Calculated properties

We ran DFT (PBEsol) on trigonal MnTiSb2 in P-3m1 (moments aligned ↑↑↓) and found that its mean density of states in a window of roughly ±0.4 eV centred on EF is 0.896 states/eV per atom, its spin polarization P close to the Fermi level is -2.89 %, its maximum local spin moment is 2.910 Bohr magnetons and its E − E(FM start) is 80.14 meV per Mn atom.

We ran BEEF-vdW on rhombohedral Y2ScNi9 in R-3m (P = 4.5 GPa) and found that its mean density of states in a window of roughly ±0.4 eV centred on EF is 0.954 states/eV per atom, its spin polarization P close to the Fermi level is -4.05 % and its maximum local spin moment is 0.052 Bohr magnetons.